DFT results

DFT-PBEsol gives Re diffusion along the Σ3 (112)[1-10] symmetric tilt grain boundary in bcc Mo (remark: the same calculation in r2SCAN missed its lab check) an energy difference between substitutional Re and the most stable state of Re there of 0.00 eV and an excess energy of the Re_Mo–V_Mo defect complex over the most favorable Re state there of 2.60 eV.